DFT results

At the r2SCAN+rVV10 level, the (110) surface of BaBiO3 (Pm-3m) shows a γ_surf of 0.68 J m-2.